First-principles data

According to DD-PBE0 on HSE06 geometries, Co on Si's site in diamond cubic Si [Fd-3m] (charge -1, spin 1, about Cs symmetry, nucleus: Co with 4 Si at 2.31 to 2.33 Å, part of the defect and with the most spin) (remark: transition-metal guests' couplings missed their lab check; the orbital term is left out, and may be large) has a ⁵⁹Co isotropic hyperfine parameter a of -51.1 MHz and a b(⁵⁹Co) (defined by A∥ = a + 2b) of -27.3 MHz. At the PBEsol on HSE06 geometries level, Co on Hf's site in monoclinic HfO2 [P21/c] (charge -2, spin 3/2, about C1 symmetry, nucleus: Co with 6 O at 2.06 to 2.29 Å, part of the defect and with the most spin) (remark: transition-metal guests' couplings missed their lab check; the orbital term is left out, and may be large) shows a ⁵⁹Co isotropic hyperfine parameter a of -146 MHz and a b(⁵⁹Co) (defined by A∥ = a + 2b) of 19.6 MHz.